{"formula": "Pt2BaGeSb", "sg": "P21/m", "xc": "DFT (r2SCAN)", "absorption of a small sphere in water (400 to 700 nm) [μm²/μm³]": 26, "absorption of a small sphere in water (700 to 1350 nm) [μm²/μm³]": 6.3}